Calculations on the S_{N} defect in Hf4ZnSnN2 (P-6m2, hexagonal) (1-in-8 replacement) with DFT-r2SCAN yield a lattice constant a of 3.274 Å, a lattice constant c of 14.11 Å, a mean distance from the doped site to its 6 nearest neighbours of 2.407 Å and a change in volume per atom of 2.545 %.
With DFT-r2SCAN, we obtain for Al substituting for Zn (site 2 of 4) in MgHgZn4Te6 (P3m1) (25% Al) a lattice constant a of 4.502 Å, a lattice constant c of 21.32 Å, a mean distance from the doped site to its 4 nearest neighbours of 2.678 Å and a change in volume per atom of 2.083 %.